Simulation summary

Calculations on a nanosheet of CoSeBr in Pmmn (thickness 1 layer) with LDA yield a work function of 5.90 eV.
With HSE06, we obtain for a neutral Bi-on-Ag antisite defect (Bi_{Ag}) (site 2 of 3) in Ba₂Ag₄Sn₃Bi in P4̄m2 (30-atom host supercell) a density of states N(E) averaged over approximately EF ± 0.4 eV of 0.353 states/eV per atom.
Calculations on a neutral Sn vacancy defect (Vac_{Sn}) (5-fold site) in Au₆InSn₃ in Cmc2₁ (40-atom host supercell) with LDA yield a density of states N(E) averaged over approximately EF ± 0.4 eV of 0.360 states/eV per atom.
Calculations on CsBeBr3 in C2/m with HISS yield a calculated largest Eg near the Fermi energy of 6.565 eV and a calculated HOMO-LUMO energy gap ΔEHL of 6.565 eV.
With GGA-PBEsol, we obtain for a (100)-oriented surface of Fe₂RhAu in I4/mmm (3.8 Å thin film) a density of states N(E) averaged over approximately EF ± 0.2 eV of 1.050 states/eV per atom, a spin polarisation near the Fermi level of -47.01 % and a largest local magnetic moment (spin contribution) of 2.956 μB.
Calculations on Ir at the Fe position (Ir_{Fe}) in L12-ordered Fe₃Pt (substitution level 1/24) with HSE12s (remark: doubtful: the run may have ended in a false, metastable or unconverged electronic or spin state) yield a density of states N(E) averaged over approximately EF ± 0.4 eV of 0.347 states/eV per atom and a spin polarisation near the Fermi level of -48.67 %.
With GGA-PBEsol, we obtain for Ag at the Pd position (Ag_{Pd}) in Pd₂Sn₃ in P6₃/mmc (substitution level 1/12) an energy of substitution of 1.25 eV.
With TPSS, we obtain for a (010)-oriented surface of AcHO₂ in P2₁/m (12.2 Å thin film) an ionization potential of 3.83 eV.
With r²SCAN, we obtain for a (112̄0)-oriented surface of Sc₂SbTe in R3̄m (6.2 Å thin film) a surface energy σ of 0.95 J/m².
With r²SCAN, we obtain for BeZnMg₆S₈ in Amm2 (remark: doubtful) a direction-averaged hole mass mh (harmonic mean) of 0.672 m₀.
With mBEEF, we obtain for a (112̄0)-oriented surface of LaYSeS in R3m (8.0 Å thin film) a work function of 2.55 eV.
With r²SCAN, we obtain for the (11-20) surface of AgInSe2 in P3m1 (8.6 Å film) an ionization potential of 5.69 eV.
With HSE06, we obtain for a neutral Y vacancy defect (Vac_{Y}) (12-fold site) in Y₂Pd₅Si₂ in P4/mmm (36-atom host supercell) a density of states N(E) averaged over approximately EF ± 0.4 eV of 0.360 states/eV per atom.
With HISS, we obtain for a nanosheet of MoTe₂ an electron affinity χ of 3.73 eV.
Calculations on Zr at the Sc position (Zr_{Sc}) (12-fold site) in Sc₃Zn₉Al₂ in C2/m (substitution level 1/6) with r²SCAN yield a density of states N(E) averaged over approximately EF ± 0.4 eV of 0.427 states/eV per atom.
Calculations on a (100)-oriented surface of Mg₂AgGaS₄ in I4̄2m (5.7 Å thin film) with HSE06 yield an electron affinity χ of 4.09 eV.
Calculations on a neutral Se vacancy defect (Vac_{Se}) in a sheet of Nb₂CSSe (35-atom host supercell) with GGA-PBEsol yield a density of states N(E) averaged over approximately EF ± 0.4 eV of 0.302 states/eV per atom.
Calculations on Ti₃Ru₄Al in Pmmm with GGA-PBEsol yield a density of states N(E) averaged over approximately EF ± 0.4 eV of 0.418 states/eV per atom, a shear modulus (VRH average) of 112.4 GPa, a Hill Young's modulus EH of 290.4 GPa, a VRH Poisson's ratio of 0.291, a longitudinal sound velocity vl (polycrystalline) of 6.667 km s⁻¹ and a polycrystalline shear wave velocity of 3.617 km s⁻¹.
With r²SCAN+D4, we obtain for Se substituting for I (next to 2 I) in SbI3Cl8 in P-1 (16.7% Se) a net spin magnetisation per cell of 1 μB and a largest local magnetic moment (spin contribution) of 0.206 μB.
Calculations on Sn at the Sb position (Sn_{Sb}) (site 1 of 3) in Al₆P₂AsSb₃ in P3m1 (substitution level 1/12) with AM05 (remark: doubtful: the moment doesn't fit the electron count, so bands are partly filled on this k-mesh) yield a net spin magnetisation per cell of 0.556 μB and a largest local magnetic moment (spin contribution) of 0.149 μB.
Calculations on InAlTe₃ in R3m with r²SCAN (remark: doubtful: it includes the strain energy of another functional's geometry) yield a ΔEf of -0.38 eV atom⁻¹.
Calculations on the (10-10) surface of Ca3PdIn3Sn2 in P-62m (6.5 Å film) with BEEF-vdW (remark: doubtful: it includes the strain energy of another functional's geometry) yield a surface energy σ of 0.69 J/m².
With HSE06, we obtain for a (112̄0)-oriented surface of KHBr₂ in P6₃/mmc (7.7 Å thin film) a calculated band-gap energy of 5.45 eV.
Calculations on Pd2AuCuSn4 in P-3m1 with r²SCAN yield a calculated band-gap energy of 0.00 eV.
Calculations on Br at the S position (Br_{S}) (site 3 of 3) in WMoS₃Se in Pmc2₁ (substitution level 1/12) with SevenNet-l3i5+D3(BJ) (machine-learned potential) yield an energy of substitution of 0.65 eV.
With SCAN, we obtain for a (110)-oriented surface of antifluorite Mg₂C (3.8 Å thin film) a work function of 3.67 eV.
Calculations on the (11-20) surface of Ti4SnC2Se in P-6m2 (8.0 Å film) with HSE06 (remark: doubtful: it includes the strain energy of another functional's geometry) yield a surface energy σ of 2.06 J/m².
With r²SCAN, we obtain for the (101) surface of Sr3Ti2O6 in I4/mmm (3.8 Å film) an average nearest-neighbor distance ⟨dNN⟩ of 2.016 angstrom, a slab thickness d between the centres of the outermost atoms of 3.287 angstrom and a separation of the closest pair of atoms of 1.807 angstrom.
With AM05, we obtain for W₂B₂C in Imm2 (remark: doubtful: it includes the strain energy of another functional's geometry) an enthalpy of mixing ΔH_mix from the Imm2 end members W₂B₃ and W₂C₃ of 206.5 meV per atom.
Calculations on a nanosheet of Na₂TcI₆ in R3̄ (thickness 1 layer) with r²SCAN+rVV10 yield a density of states N(E) averaged over approximately EF ± 0.2 eV of 1.513 states/eV per atom.
Calculations on a (101̄0)-oriented surface of PdCu in R3̄m (9.3 Å thin film) with HISS yield a density of states N(E) averaged over approximately EF ± 0.2 eV of 0.265 states/eV per atom.
Calculations on Cl at the O position (Cl_{O}) (site 1 of 3) in Ba₂LaRuO₆ in P1̄ (substitution level 1/24) with r²SCAN (remark: not the ground state) yield a net spin magnetisation per cell of 11 μB and a largest local magnetic moment (spin contribution) of 1.675 μB.